Task: estimate the TASK result for a Ga dangling bond with N_3 back-bonding and an added Cl, near the SiO₂/Al₀.₂₅Ga₀.₇₅N interface on the polar faces (Al₀.₂₅Ga₀.₇₅N side of interface 1 with SiO₂ (Al₀.₂₅Ga₀.₇₅N(0001), metal polarity), distance 0.6 Å) (remark: one site in one model; a metastable level in HSE06; a lower structure may be missing; the passivant also bonds to other atoms; a nearby site is lower; a lower state of another sort isn't counted; the same calculation in HSE06 missed its lab check).
Answer: transition level above valence band of Al0.25Ga0.75N (-1/-2) 3.67 eV

Q: What does HISS give for near-interface V_N, Si₃N₄ on the polar faces of Al₀.₂₅Ga₀.₇₅N (site 3.9 Å inside Al₀.₂₅Ga₀.₇₅N from interface 1, where the metal face (0001) of Al₀.₂₅Ga₀.₇₅N meets Si₃N₄, with 4 Ga nearest neighbours) (remark: one site in one model; the same calculation in HSE06 missed its lab check)?
A: The transition level above valence band of Al0.25Ga0.75N (+3/+1) is 1.06 eV, the transition level above valence band of Al0.25Ga0.75N (+1/0) is 3.55 eV and the transition level above valence band of Al0.25Ga0.75N (0/-1) is 3.84 eV.